Crystal & System & Functional & Remark & Result \\
\hline
w-AlN & magnesium replacing aluminum neighboring hafnium replacing aluminum, charge -1, spin 1/2, about Cs symmetry, nucleus: N with 4 Al at 1.87 to 1.90 Å, 3.55 Å from the atom with the most spin & r²SCAN on HSE06 geometries & the sign means little, as η is near 1 & e²Qq/h (¹⁴N) 0.11 MHz \\
hexagonal BN & hydrogen interstitial neighboring carbon replacing boron, at the measured lattice, charge +1, spin 1/2, about C3v symmetry, nucleus: N with 1 C at 1.43 Å and 2 B at 1.47 Å, 2.03 Å from the atom with the most spin, mean of 3 alike & r²SCAN on HSE06 geometries & this charge is never the stable one & e²Qq/h (¹⁴N) 2.64 MHz; spin density integrated over the atom's Voronoi cell 0.150 electrons \\